First-principles data

crystal  space group  system  method  result
Ba2In6BiSb  Amm2  -  r2SCAN meta-GGA  DOS within ~0.4 eV of EF 0.410 states/eV per atom; Γ-point frequency of the computational cell's topmost phonon branch 146.5 cm⁻¹; mixing enthalpy with respect to I4mm BaIn3Bi and I4mm BaIn3Sb 0.180 meV per atom
HfTi5N6  P4/mmm  -  r²SCAN+SOC  DOS within ~0.4 eV of EF 0.386 states/eV per atom
GeSi  No. 199  on the lattice of SiSn  HSE06 hybrid DFT  DOS within ~0.4 eV of EF 0.075 states/eV per atom
AgCaCuSi2  No. 22  -  LDA (VWN)  DOS within ~0.4 eV of EF 0.313 states/eV per atom
Ga3In3N4Sb2  No. 156  -  DFT (PBEsol)  DOS within ~0.4 eV of EF 0.230 states/eV per atom
Mn2FeCoAl8  I4/mmm  -  DFT-LDA  DOS within ~0.4 eV of EF 0.599 states/eV per atom; spin polarization near EF -25.97 %; maximum spin magnetic moment on a single atom 0.860 μ_B
RuSi  No. 166  -  DFT (PBEsol)  DOS within ~0.4 eV of EF 0.152 states/eV per atom; Hill shear modulus 119.7 GPa; VRH-averaged elastic modulus E 313.9 GPa; elastic constant C11 429.4 GPa; elastic constant C12 186.4 GPa; elastic constant C13 217.7 GPa
Ir3Pb2Sn  No. 155  -  r²SCAN+SOC  DOS within ~0.4 eV of EF 0.558 states/eV per atom; mixing enthalpy with respect to P63/mmc IrSn and P63/mmc IrPb 2.639 meV per atom
Br2IZr  No. 40  -  rVV10  DOS within ~0.4 eV of EF 0.652 states/eV per atom; Hill shear modulus 10.51 GPa; VRH-averaged elastic modulus E 26.32 GPa; Poisson's ratio (Voigt–Reuss–Hill average) 0.253
Nb2O12Sc5  No. 12  -1.5% biaxial strain in the (100) plane  r²SCAN+D3(BJ)  DOS within ~0.4 eV of EF 0.056 states/eV per atom; energy relative to the unstrained structure 4.811 meV per atom; average in-plane stress (σxx + σyy)/2 (tensile > 0) -4.652 GPa
Se5Te3Y4  No. 42  -  HSE06 hybrid DFT  DOS within ~0.4 eV of EF 0.138 states/eV per atom
Y6Co4NiPd  I4/mmm  -2.4% uniaxial strain along [100]  HSE06 hybrid DFT  DOS within ~0.4 eV of EF 0.429 states/eV per atom; spin polarization near EF 16.87 %; maximum spin magnetic moment on a single atom 1.586 μ_B; energy relative to the unstrained structure 4.557 meV per atom; uniaxial tensile stress (negative in compression) -3.018 GPa
InSb-IV  No. 63  +2.4% uniaxial strain along [100], other dimensions held  DFT-LDA  DOS within ~0.4 eV of EF 0.400 states/eV per atom
La10CuAu  I4/mmm  -  r²SCAN+rVV10+SOC  DOS within ~0.4 eV of EF 1.303 states/eV per atom; mixing enthalpy with respect to P4/mmm La5Au and P4/mmm La5Cu 2.146 meV per atom
YCo2Ge2  Fmmm  -  DFT-LDA  DOS within ~0.4 eV of EF 0.703 states/eV per atom
Pt2S4SeTaTe  No. 8  -  DFT-LDA  DOS within ~0.4 eV of EF 0.292 states/eV per atom